## monoclinic Hf2Zr3C5(100) slab [C2/m], 14.2 Å film
SevenNet-0 (machine-learned potential) results
surface energy: 3.46 J/m2

## orthorhombic ZnGaNO(010) slab [Pmc2_1], 5.6 Å film
HSE results
ionization energy: 6.53 eV

## tetragonal MnNiP(100) slab [P4/nmm], 8.4 Å film
r²SCAN results
surface energy: 1.41 J/m2

## orthorhombic RbKAuP [Ama2], silicon at the phosphorus position, 1 in 8
TM results
calculated gap between filled and empty levels: 0.289 eV

## Y2ScGaN [P4/mmm], neutral Ga vacancy, 30-atom cell, from the pure elements
r2SCAN+D3(BJ) results
formation energy: 3.70 eV

## breyite (CaSiO3)
DSH results
calculated widest gap near the Fermi level: 8.761 eV
calculated gap between filled and empty levels: 8.761 eV

## cubic La3AlO [Pm-3m], nitrogen at the oxygen position, 1 in 8
r²SCAN results
lattice constant a: 5.044 Å
mean distance from the doped site to its 6 nearest neighbours: 2.500 Å
change in volume per atom: 0.484 %

## orthorhombic KSnBr3(100) slab [Cmcm], 4.3 Å film
GGA-PBEsol results
electron affinity: 2.70 eV

## K2MgH4 [I4/mmm], (100) surface, 10.0 Å film
HSE results
surface energy: 0.36 J/m2

## TiRuIrAl, (110) slab, about 11 Å thick, with In for the outermost Al
GGA-PBEsol results
work function: 4.46 eV

## ZrWO4 [I41/amd], (110) surface, 7.0 Å film
MS0 results
work function: 3.09 eV

## tetragonal Mg2VNi9 [P4/mmm], titanium at the vanadium position, 1 in 4
PET-OMat-S (machine-learned potential) results
substitution energy: -0.75 eV